Computed values

DFT-r2SCAN run on Ti3Fe2Rh in P4/mmm finished: magnetisation = 0.12 T, spin polarisation at Fermi level = 39 %
DFT-r2SCAN run on Sc2AgZn3 in Pmm2 finished: unscreened plasma energy of free electrons = 4.64 eV, least unscreened plasma energy over polarisations = 3.61 eV, lowest plasmon = 12.37 eV, plasmonic quality −ε1/ε2 at 633 nm = 0.74, sunlight absorbed by an opaque piece = 37 %, daylight through a 10 nm film = 40 %
DFT-HSE06 run on C20H20Cl2MnN4O2 in P-1 finished: computed band gap = 2.76 eV
DFT-r2SCAN run on Fr2SnO3 in Cmcm finished: field gradient Vzz (Fr) = -13.4 ×10²¹ V/m², field gradient's asymmetry (Fr) = 0.03, field gradient Vzz (Sn) = 6.32 ×10²¹ V/m², field gradient's asymmetry (Sn) = 0.92